{"compound": "orthorhombic arsenic(III) oxychloride", "space_group": "P212121", "system": "(100) surface plane", "method": "r2SCAN+rVV10", "specific surface energy [J/m^2]": 0.16}
{"compound": "orthorhombic caesium orthovanadate", "space_group": "Pmmn", "method": "HSE06", "calculated bandgap [eV]": 5.35}
{"compound": "zircon lutetium vanadate", "method": "r2SCAN, quasi-harmonic to first order", "α_V/3 at 300 K (r2SCAN) [×10⁻⁶ K⁻¹]": 3.8, "mean α_L (r²SCAN, 300–1000 K) [×10⁻⁶ K⁻¹]": 4.7, "r2SCAN-calculated mean Grüneisen constant at 300 K": 0.69, "isochoric temperature derivative of pressure at 300 K from r2SCAN [MPa/K]": 1.65, "measured": "linear thermal expansion coefficient = 6.34 10⁻⁶/K (zircon, 298 to 1273 K, average over axes, high-temperature XRD)"}
{"compound": "monoclinic praseodymium iron oxide PrFeO4", "space_group": "C2/c", "method": "r2SCAN", "remark": "4f moments left out", "highest magnetic moment on any atom [μ_B]": 2.17, "magnetization [T]": 0.00, "E(lowest non-FM order) − E(FM) [meV per magnetic atom]": -28.6}
{"compound": "rhombohedral ordered MgSe0.5S0.5", "space_group": "R-3m", "system": "temperature: 300, mass of: Se, mass: 32.1", "method": "Boltzmann equation in PET-MAD, on a structure that the potential relaxed and DFT didn't, with Se's mass set to 32.1", "off-diagonal share of the phonon thermal conductivity at 300 K (BTE, machine-learned force field, mass of one atomic species changed) [%]": 4.55, "relative contribution of four-phonon processes to the scattering of heat-carrying modes at 300 K, from the Boltzmann transport equation with a machine-learned potential and one element's atomic mass modified [%]": 20.3, "phonon MFP at 50% κ_L accumulation at 300 K from the MLIP-based BTE with the atomic mass of one element modified [nm]": 9.8, "phonon BTE thermal conductivity in the a direction at 300 K from an ML potential with a modified mass for one atomic species [W m⁻¹ K⁻¹]": 7.48, "κ_L along b at 300 K (BTE, MLIP, one element's mass modified) [W m⁻¹ K⁻¹]": 7.48, "c-axis κ_L at 300 K (MLIP, phonon BTE, one element's mass modified) [W m⁻¹ K⁻¹]": 8.72}
{"compound": "monoclinic Sr3Ge2N2", "space_group": "P21/m", "method": "r2SCAN+rVV10", "E_form [eV per atom]": -0.85}
{"compound": "Ge5P12Se5", "space_group": "P21/m", "method": "r2SCAN+rVV10", "calculated smallest direct bandgap minus fundamental bandgap of an isolated layer [eV]": 0.10, "ionisation energy of a free-standing layer [eV]": 5.88, "vacuum level offset ΔE_vac between the two sides of an isolated layer [eV]": 0.00, "calculated band gap shift of the free-standing single layer relative to the bulk [eV]": 1.18, "2D magnetization M_2D of a freestanding layer [μB per nm²]": 0}
{"compound": "Li2CuTaTe2S2", "space_group": "Cmm2", "method": "HSE06", "calculated smallest direct gap [eV]": 2.81, "calculated band-gap energy (incl. SOC) [eV]": 2.40, "calculated density [g cm⁻³]": 4.13, "E_hull (compound itself excluded from the hull) [meV/atom]": 78}
{"compound": "monoclinic titanium vanadium carbide Ti4VC5", "space_group": "C2/m", "method": "r2SCAN with the coupling to phonons", "γ (r2SCAN, with SOC correction if any) [mJ/(mol K²)]": 7.60}
{"compound": "cubic lithium nickel oxide LiNi2O4", "space_group": "Fd-3m", "method": "r2SCAN", "remark": "the magnetic order is undecided", "magnetization M [μ_B/atom]": 0.00}
{"compound": "YIr2O6", "space_group": "P-31m", "method": "Boltzmann equation in r2SCAN", "relative coherence contribution to the lattice thermal conductivity at 300 K (BTE, r2SCAN) [%]": 2.00, "⟨Γ/ω⟩ (phonon BTE, r2SCAN, 300 K) [%]": 1.00}
{"compound": "orthorhombic Sc-Mg-Pt compound ScMg3Pt4", "space_group": "Pmma", "method": "r2SCAN", "magnetization M [μ_B/atom]": 0.00}
{"compound": "tetragonal ordered CdSe0.75S0.25", "space_group": "I-42m", "method": "r2SCAN", "bulk modulus B_0 [GPa]": 54}
{"compound": "monoclinic K2Hf3O8", "space_group": "P21/m", "system": "(100) surface plane", "method": "r2SCAN", "valence band maximum below the vacuum level [eV]": 3.84}
{"compound": "rhombohedral AlIn3Zn4P4Te4", "space_group": "R3m", "system": "carriers: both", "method": "HSE06", "min[E_CB2(k) − E_CB1(k)] for k near the CBM (HSE06) [eV]": 0.51, "HSE06 minimum same-k energy spacing from the lowest conduction band to the next near the conduction band minimum (up to 5 eV) [eV]": 0.51, "HSE06 hole effective mass along the lightest direction [m₀]": 0.25, "maximum effective mass of holes over all directions with the HSE06 hybrid functional [m₀]": 1.49, "HSE06 hole DOS mass [m₀]": 0.40, "assured hole density-of-states effective mass (HSE06) [m₀]": 0.40}
{"compound": "cubic titanium molybdenum carbide Ti3MoC4", "space_group": "Pm-3m", "method": "r2SCAN", "calculated density [g cm⁻³]": 5.90, "E_hull (compound itself excluded from the hull) [meV/atom]": 56, "crystal binding energy relative to isolated atoms [eV per atom]": 7.03, "DOS at E_F [per eV per atom]": 0.33}